## AlAs–AlSb alloy (40% AlSb) doped with Si to 10^19.1 cm⁻³, grown at 520 °C, anion share 0.5 and a hydrogen partial pressure of 10^−3 bar, with a post-growth anneal at 350 °C
VASP (PBEsol) results
acceptor binding energy: 0.0809 eV
supersaturation Δμ: 0.317 eV

## Ga2O3, doped with 10^18 cm⁻³ Mg, grown at 1000 °C with anion share 0.5 and 10^0 bar of hydrogen, annealed at 950 °C
Our DFT code (r2SCAN) results
remark: hydrogen from H2 or its compound with the anion, whichever gives it the lower chemical potential
acceptor binding energy: 0.385 eV

## GaN, doped with 10^17.8 cm⁻³ Mg and 10^17.45 cm⁻³ Ge, grown at 1100 °C with anion share 1
HSE (33% exact exchange) results
acceptor binding energy: 0.461 eV

## BAs, doped with 10^19.62 cm⁻³ Be, grown at 900 °C with anion share 0.6
HSE (25% exact exchange, 33% in cubic BN) results
acceptor binding energy: 0.0488 eV

## WSe2, doped with 10^20.7 cm⁻³ Nb, grown at 1100 °C with anion share 0.45
HSE06 with charged-cell correction results
acceptor binding energy: 0.139 eV

## CuGaSe2 grown at 950 °C (anion share 1, Cu share 1) with Zn at a doping level of 10^20.7 cm⁻³
HSE (33% exact exchange) results
acceptor binding energy: 0.0408 eV

## Cu2O grown in a hydrogen ambient (10^−2 bar, 875 °C, anion share 0.6) with Na at a doping level of 10^19.9 cm⁻³ and given a post-growth anneal at 600 °C
Our DFT code (r2SCAN) results
remark: hydrogen from H2 or its compound with the anion, whichever gives it the lower chemical potential
acceptor binding energy: 0.145 eV
log₁₀ of the concentration of compensating charges in cm⁻³: 16.07

## GeO2 grown in a hydrogen ambient (10^0 bar, 800 °C, anion share 1) with Al at a doping level of 10^19 cm⁻³ and given a post-growth anneal at 750 °C
VASP (PBEsol with hybrid band edges) results
remark: hydrogen from H2 or its compound with the anion, whichever gives it the lower chemical potential
acceptor binding energy: 0.313 eV

## GaSb grown at 700 °C (anion share 1) with Zn at a doping level of 10^20.25 cm⁻³
HSE (33% exact exchange) with Kumagai-Oba correction results
acceptor binding energy: 0.0106 eV

## silicon (dopant: gallium, concentration: 10^19.7 atoms/cm³, growth temperature: 1200 °C)
HSE (25% exact exchange in Si, 33% in Ge) results
acceptor binding energy: 0.0513 eV